DFT results

beta-silicon nitride, C incorporated on the N sublattice, charge 0, spin 1/2, on the N site with 3 Si at a mean 1.73 Å, about C3h symmetry, nucleus: N with 3 Si at 1.73 Å, 2.85 Å from the atom with the most spin, mean of 3 alike by r²SCAN on HSE06 geometries → C_Q(¹⁴N) -2.25 MHz, integrated spin magnetization in the atom's Voronoi volume -0.001 electrons
wurtzite gallium nitride (space group P63mc), Ga monovacancy adjacent to B incorporated on the Ga sublattice, charge -1, spin 1, about C1 symmetry, nucleus: N with 1 B at 1.60 Å and 2 Ga at 1.99 to 2.00 Å, with the most spin by r²SCAN on HSE06 geometries → C_Q(¹⁴N) 3.38 MHz, integrated spin magnetization in the atom's Voronoi volume 0.809 electrons
wurtzite AlN (space group P63mc), As on Al's site, charge -3, spin 1/2, about C1 symmetry, nucleus: N with 3 Al at 1.79 to 1.81 Å, 2.57 Å from the atom with the most spin by r²SCAN on HSE06 geometries (remark: this charge is never the stable one) → C_Q(¹⁴N) -0.26 MHz, integrated spin magnetization in the atom's Voronoi volume 0.179 electrons
Si2N2O (space group Cmc21), P on Si's site, charge 0, spin 1/2, about C1 symmetry, nucleus: N with 2 Si at 1.71 Å and 1 P at 1.81 Å, 1.81 Å from the atom with the most spin by r²SCAN on HSE06 geometries (remark: this charge is never the stable one) → C_Q(¹⁴N) -2.44 MHz, integrated spin magnetization in the atom's Voronoi volume 0.207 electrons